Computed values

formula, space group, theory, result
Sr3As2S6, R3c, r2SCAN with spin-orbit coupling, spin splitting at the valence edge in r2SCAN 0.000 meV; spin splitting at the conduction edge in r2SCAN 3 meV; valley splitting of the valence edge in r2SCAN 0.000 meV
germanium ditelluride, No. 122, r2SCAN with spin-orbit coupling, spin splitting at the valence edge in r2SCAN 42 meV; linear coefficient of the valence edge's spin splitting in r2SCAN 0.64 eV Å; share of Rashba's pattern in the valence edge's spins in r2SCAN 0.00 %; share of the valence edge's spins on one axis in r2SCAN 50 %; overall share of the valence edge's spins on one axis in r2SCAN 50 %
orthorhombic BiSbSe3, Pnma, r2SCAN with spin-orbit coupling, spin splitting at the valence edge in r2SCAN 0.000 meV; linear coefficient of the valence edge's spin splitting in r2SCAN 0.00 eV Å; share of Rashba's pattern in the valence edge's spins in r2SCAN 0.00 %; spin splitting at the conduction edge in r2SCAN 0.000 meV; linear coefficient of the conduction edge's spin splitting in r2SCAN 0.00 eV Å
Cs2MgTe2, No. 132, r2SCAN with spin-orbit coupling, spin splitting at the valence edge in r2SCAN 0.000 meV; linear coefficient of the valence edge's spin splitting in r2SCAN 0.00 eV Å; share of Rashba's pattern in the valence edge's spins in r2SCAN 0.00 %; spin splitting at the conduction edge in r2SCAN 0.000 meV; linear coefficient of the conduction edge's spin splitting in r2SCAN 0.00 eV Å